crystal; symmetry; case; functional; result
Mg3 O4 Zn1; P-6m2; -; HSE06@PBE; calculated smallest direct gap 4.438 eV
Al2 Co1 Ru1; Fm-3m; -; r2SCAN meta-GGA; formation energy -0.64 eV/atom
CdHgBe2S4; P3m1; -; MACE-MPA-0 (machine-learned potential); volume 20.1 Å³/atom
TiSi2O6; C2; at 7.5 GPa; DFT (PBE); "longest distance from O to its first shell of neighbours 1.809 Å; change in volume -19.73 %"